DFT results

At the HSE06 on r2SCAN geometries level, an O atom (bonded to 1 In and 2 Ga; 3.45 Å from the defect) at an O vacancy (charge 0; the missing O was bonded to 3 In and 1 Zn; nearest metals Zn at 1.6 Å, In at 2.0 Å, In at 2.3 Å, In at 2.5 Å and Zn at 3.0 Å) in a-InGaZnO4 (remark: such values missed their lab check; a learned potential made the glass) shows a ¹⁷O quadrupolar coupling constant C_Q of 4.55 MHz.